Calculated properties

SiO₂(101) (α-cristobalite, 4.9 single silanols/nm²), band of the Si-O stretch of OH bonded to Si (mixed with the bend of OH bonded to Si; motion of the slab's own bonds; the higher in wavenumber of 2 such; 5 modes per cell) at the reacting site after the step O-MoOCl3* + H → O-MoOCl2* + HCl (earlier: MoOCl4 binds at O-H and loses Cl as HCl), cell area 1.6 nm² by PBEsol (remark: not checked against measurements; the product may have lower forms) -> I_IR per cell (E ⊥ surface) 9.5 km/mol